Simulation summary

crystal & case & theory & remark & principal ¹³⁹La hyperfine coupling of smallest magnitude [MHz] & intermediate-magnitude principal value of the ¹³⁹La hyperfine tensor [MHz] & largest-magnitude principal value of the ¹³⁹La hyperfine tensor [MHz] \\
\hline
A-type La2O3 & defect pair of a La vacancy and N replacing O, charge -3, spin 1/2, on the O site with 6 La at a mean 2.73 Å, about C1 symmetry, nucleus: La with 6 O at 2.38 to 2.75 Å and 1 N at 2.74 Å, 2.74 Å from the atom with the most spin, mean of 2 alike & HSE06 & the isotropic part lacks core polarization & -11.9 & -15.3 & -18.3 \\